DFT results

interstitial H at the Σ5(210)[001] STGB in CsCl-type NiAl, number of solute atoms per unit GB area = 1.36 nm⁻² / r2SCAN (remark: not checked against measurements) / segregation energy from the same sort of site in bulk NiAl (negative if bound) (most stable site): -0.69 eV